{"formula": "Al4C3 (tetraaluminium tricarbide)", "sg": "Fd-3m", "xc": "the Wannier-Mott model (on r²SCAN's masses and permittivity)", "Wannier exciton Bohr radius a_X [Å]": 28.2, "Wannier-Mott exciton binding energy [eV]": 0.033}